Calculated properties

W on Ga's site near the interface of amorphous Al2O3 on β-Ga2O3(-201), depth 0.3 Å in β-Ga2O3 (from interface 1) / HISS (remark: one site in one model; one charge is only metastable) / (+1/0) charge transition level above the VBM of β-Ga2O3 5.58 eV
near-interface O vacancy in a-SiO2/β-Ga2O3(-201), distance to interface 2 = 3.1 Å, in a-SiO2, Si coordination number 2 / TASK (remark: one site in one model; one charge is only metastable; includes a wider rearrangement of the stack; its rebonding leaves an atom further out short of a bond; not converged with the cell's size; the same calculation in HSE06 missed its lab check) / (+2/+1) charge transition level above the VBM of β-Ga2O3 4.29 eV